DFT results

β-Si3N4(0001) with 6.0 NH2/nm² and 6.0 NH/nm², band of the symmetric N-H stretch of weakly hydrogen-bonded NH2 bonded to Si (4 modes per cell) at the reacting site before the step N-MoF5* + N2H4 → N-MoF4(NHNH2)* + HF (earlier: MoF6 binds at N-H and loses F as HF; one surface proton had also moved), cell area 1.5 nm² / r2SCAN+rVV10 (remark: such values missed their lab check in r2SCAN+rVV10; rough for a hydrogen-bonded group) / anharmonic vibrational frequency in the Morse approximation 3361 1/cm
(101) surface of α-cristobalite SiO2 with 4.9 Q³ silanols/nm², band of the O-H stretch of weakly hydrogen-bonded OH bonded to Si (the higher in wavenumber of 2 such; 2 modes per cell) at the reacting site after the step O-H* + HfCl4 → O-HfCl3* + HCl, cell area 1.6 nm² / r2SCAN+rVV10 (remark: such values missed their lab check in r2SCAN+rVV10; the product may have lower forms; rough for a hydrogen-bonded group) / anharmonic vibrational frequency in the Morse approximation 3589 1/cm